DFT results

According to LAK with a full core hole on r2SCAN geometries, an O atom (neighbours Ga at 1.85 Å (which has 4 O), Ga at 1.89 Å (4 O), Zn at 1.93 Å (4 O)) in amorphous InGaZnO4 (pristine, quenched model 5, 1 eV broadening, energies calibrated against the measured ZnO peak) (remark: such values missed their lab check; a learned potential made the glass) has an onset of the O K-edge absorption (where the cross-section reaches 0.25 Mb) of 532.63 eV, a centroid of the O K-edge absorption (over 528 to 548 eV) of 538.29 eV and a peak energy of the O K-edge absorption (the only peak) of 535.4 eV.